crystal	space group	system	method	remark	result
H interstitial in an electrode/dielectric/electrode stack of (001)-oriented monoclinic HfO₂ between TiN(111)	-	2.8 Å inside the electrode from interface 1, 6.3×10¹³ per cm²	PBEsol	one site in one model	charge state of the H atom by Bader charge partitioning -0.35 e
oxidative addition Rh(CH₂CHCH₂)(CO)₂(g) + GeH₄(g) → RhH(CH₂CHCH₂)(GeH₃)(CO)₂(g)	-	-	ωB97X-D3(BJ)	-	transition-state entropy at 298 K and 1 bar relative to the separated reactants, singlet path -150.3 J/(mol K); zero-point term in the enthalpy of activation for the singlet pathway, referenced to separated reactants 5.8 kJ mol⁻¹
Si(110) surface with all other sites capped by H	-	band of the bend of SiH bonded to two Cl and Ge (the lower in wavenumber of 2 such; one mode per cell) at the reacting site after the step SiHCl3(g) → SiHCl2* + Cl* (at two bonded surface atoms (bare Ge and bare Ge)), 1.3 nm² cell	rev-vdW-DF2	the product may have lower forms	harm. freq. 713 cm-1
ZrO2	P42/nmc	tetragonal structure, in tension along [110], other stresses relaxed	r²SCAN	-	interatomic distance of the most elongated Zr-O neighbor pair at 0% strain in tension 2.399 Å; interatomic distance of the most elongated Zr-O neighbor pair at 1% strain in tension 2.403 Å; interatomic distance of the most elongated Zr-O neighbor pair at 2.5% strain in tension 2.416 Å
rock salt-type Al₀.₆₇Sc₀.₃₃N:Ca,Ti (8.33% Ca, 8.33% Ti, relative to all cations)	-	stress-free, one quasi-random Al24Sc16Ti4Ca4N48 cell	r²SCAN	the same calculation in r2SCAN+rVV10 missed its lab check	energy difference from the wurtzite phase, E − E_wurtzite 94.3 meV per formula unit
pristine (11̄02) face of the α polymorph of Al₂O₃	-	ordered monolayer of the thiol C6H6S (R-SH → RS* + H*, R = phenyl, H* on a surface anion), 4.11 molecules per nm², 2 per cell	optB88-vdW on rev-vdW-DF2 geometries	this kind of calculation missed its lab check; such changes were mostly too negative	surface-dipole contribution to the work function change on coating (vacuum-level step, no band bending) 0.33 eV
the reaction Al(CH3)3* → Al(CH3)2* + CH3* on Mo(110) precovered with 4.5 N(CH3)2 per nm²	-	1.12 nm² cell	optB88-vdW//rev-vdW-DF2	the same calculation in rev-vdW-DF2 missed its lab check on clean surfaces' barriers; the layer rearranges into a higher form than its reference, and a lower one may exist; the barrier may be far too high, as the top wasn't joined to the reactant; no saddle, as the path falls straight to the products	activation energy along the proposed path, from the adsorbed reactant 1.56 eV; barrier along the proposed path, relative to the gas-phase reactant 0.95 eV
β-Si₃N₄(0001) surface terminated with 6.0 NH₂ and 6.0 NH per nm²	-	band of the rock of CH3 bonded to N (the highest in wavenumber of 3 such; 2 modes per cell) at the reacting site after the step N-H* + HfCp(NMe2)3 → N-Hf(C5H5)(NMe2)2* + HNMe2, 1.5 nm² cell	r²SCAN+rVV10	not checked against measurements; the product may have lower forms	IR intensity per cell with the field normal to the surface 3.2 km/mol